DFT results

According to r2SCAN, Sr2MgZnP2F2 (P21/m) (2 + 2 superlattice) has an electron effective mass of 0.37 m_e.
At the PBEsol level, CoIrPt2Cu2 (Cm) (2 + 2 superlattice) shows a formation energy of 0.03 eV/atom.
According to WC, TaCoPtAl (Pmma) (remark: doubtful: it includes the strain energy of another functional's geometry) has a formation energy of -0.45 eV/atom.
According to WC, orthorhombic VTiB2 (Pmc2_1, no. 26) ((2,2) superlattice) (remark: doubtful: it includes the strain energy of another functional's geometry) has a formation energy of -0.87 eV/atom.
At the HSE06 level, orthorhombic YLaAs2Te2 (Pmc2_1, no. 26) ((1,1) superlattice) (remark: doubtful: it includes the strain energy of another functional's geometry) shows a formation energy of -1.39 eV/atom.
According to LDA, tetragonal Fe2WMoTa4 (P4/mmm, no. 123) ((1,1) superlattice) has a bulk modulus of 259 GPa.
At the PBEsol level, VCrB2 (C2/m) (4 + 4 superlattice) shows a volume of 8.5 Å³/atom.
At the LDA level, rhombohedral NbB2 (R-3m, no. 166) shows a density of states within about 0.4 eV of the Fermi level of 0.151 states/eV per atom.
At the HSE06 level, hexagonal Cu4SmLaMg2 (P-6m2, no. 187) ((1,1) superlattice) shows a density of states within about 0.4 eV of the Fermi level of 0.580 states/eV per atom, a spin polarisation near the Fermi level of 18.68 % and a largest spin moment on one atom of 5.713 μB.
At the BEEF-vdW level, orthorhombic CoSeS (Pmn2_1, no. 31) shows a magnetic moment of 0.33 μB/atom.
According to r2SCAN-L, tetragonal CoMoTiNb (P4mm, no. 99) has a density of states within about 0.4 eV of the Fermi level of 0.913 states/eV per atom.
At the r2SCAN level, orthorhombic PdCu2Ta (Pmmn, no. 59) shows a volume of 13.9 Å³/atom.
At the PBEsol level, cubic PtGaNb6 (Pm-3, no. 200) shows a formation energy of -0.33 eV/atom.
At the r2SCAN+rVV10 level, AlB2-type MgB2 shows a density of states within about 0.4 eV of the Fermi level of 0.214 states/eV per atom.
At the B3PW91 level, monoclinic Al2Rb2AsP (P2/m, no. 10) ((1,1) superlattice) shows a calculated band gap of 1.54 eV.
According to PBEsol, wurtzite MgSe (P6_3mc, no. 186) has a hole mass (harmonic mean over directions) of 0.522 m_e.
According to MS-B86bl, tetragonal Mn4Pt (I4/m, no. 87) (remark: not the ground state; doubtful) has a density of states within about 0.4 eV of the Fermi level of 1.380 states/eV per atom.
According to PBEsol, HfTiV6 (P21/m) (2 + 2 superlattice) has a volume of 14.5 Å³/atom.
According to PBEsol, LuScSe4 (P4/nmm) (2 + 2 superlattice) has a density of states within about 0.4 eV of the Fermi level of 0.167 states/eV per atom.
According to PBEsol, tetragonal Pt2Pd2V (P4/m, no. 83) ((1,1) superlattice) has a volume of 14.3 Å³/atom.
At the MS0 level, BiSbNb2O8 (Cm) (1 + 1 superlattice) shows an onset of strong absorption (10 per μm) of 3.563 eV, a reflectance at 589 nm of 20.82 %, a refractive index at 589 nm of 2.679, an extinction coefficient at 589 nm of 0.000, a refractive index at 193 nm of 1.947 and an extinction coefficient at 193 nm of 1.866.
According to HSE06, orthorhombic RuTa3 (Cmcm, no. 63) has a calculated band gap of 0.00 eV.
According to rev-vdW-DF2, trigonal MnSeS (P3m1, no. 156) ((3,3) superlattice) has a density of states within about 0.4 eV of the Fermi level of 0.518 states/eV per atom, a spin polarisation near the Fermi level of -31.73 % and a largest spin moment on one atom of 2.775 μB.
At the PBEsol level, LaMn2 (Fd-3m) (remark: not the ground state) shows a density of states within about 0.4 eV of the Fermi level of 1.199 states/eV per atom, a spin polarisation near the Fermi level of -8.28 %, a largest spin moment on one atom of 2.080 μB, a magnetocrystalline anisotropy (positive for an easy axis) of 0.000 meV/atom, a magnetocrystalline anisotropy per volume (positive for an easy axis) of 0.000 MJ/m³ and an orbital moment of the most magnetic element of -0.007 μB.